{"compound": "Ba3Rh2CrO9", "space_group": "P63/mmc", "method": "PBE+U", "unit-cell parameter a [angstrom]": 5.753, "length of lattice vector c [angstrom]": 14.25}
{"compound": "WMoO6", "space_group": "Pm", "system": "-1% biaxial strain in the (001) plane", "method": "LDA", "remark": "doubtful", "harmonic mean of the directional hole effective masses [m₀]": 1.651}
{"compound": "Heusler MnRu2Si", "space_group": "Fm-3m", "system": "(001) in-plane biaxial strain of +1.5%", "method": "GGA-PBEsol", "electronic density of states near the Fermi level (within about 0.2 eV) [states/eV per atom]": 0.579, "mean carrier speed at the Fermi energy [10⁵ m/s]": 2.970, "degree of spin polarisation around EF [%]": 94.66, "max. atomic spin moment ms [μB]": 2.869, "elastic strain energy [meV per atom]": 7.352, "mean in-plane normal stress in the tension-positive convention [GPa]": 6.364}
{"compound": "GaAl6P7", "space_group": "I-4m2", "method": "GGA-PBE", "E_form [eV atom⁻¹]": -0.62}
{"compound": "L12 Ni3Fe", "space_group": "Pm-3m", "system": "biaxially strained by +2% in the (001) plane, cell otherwise fixed", "method": "GGA-PBE", "total magnetic moment per atom [μB/atom]": 1.24, "experiment": "unstrained Ni3Fe (Cu3Au type, Pm-3m): saturation moment per atom 1.2 μB (0 K, ordered state)"}
{"compound": "thortveitite-type indium digermanate", "space_group": "C2/m", "system": "P = 3 GPa", "method": "HSE06@PBE", "computed bandgap energy [eV]": 3.60, "experiment": "In2Ge2O7 (C2/m) at ambient pressure: band gap 4.43 eV"}
{"compound": "FeNiB2", "space_group": "Pmn21", "system": "+2.4% biaxial strain in the (001) plane", "method": "LDA", "computed bandgap energy [eV]": 0.00}
{"compound": "SrBaHf2O6", "space_group": "Fm-3m", "method": "MACE-MPA-0 (machine-learned potential)", "longitudinal wave speed cL in a polycrystal [km s⁻¹]": 6.158, "transverse elastic wave velocity in the polycrystal [km s⁻¹]": 3.569, "Debye temperature from elastic constants [K]": 483.2}
{"compound": "Li4CuAsF3", "space_group": "P6/mmm", "system": "at 3 GPa", "method": "WC", "average volume per atom [Å³/atom]": 11.7}
{"compound": "GeSi7", "space_group": "P-4m2", "method": "PET-MAD-S 1.6 (machine-learned potential)", "remark": "without LO-TO splitting", "highest-frequency Γ mode without LO–TO splitting [cm-1]": 502}
{"compound": "K3Mo2OBr10", "space_group": "I4/mmm", "method": "GGA-PBEsol", "average volume per atom [Å³/atom]": 30.2}
{"compound": "α-TeO2", "space_group": "P41212", "method": "HSE06@PBE", "computed bandgap energy [eV]": 3.88, "experiment": "optical gap 3.5 eV"}